DFT results

LiMnO<sub>4</sub>V (I2<sub>1</sub>2<sub>1</sub>2<sub>1</sub>) / r2SCAN+U / net magnetic moment μ 0.0 μ_B/atom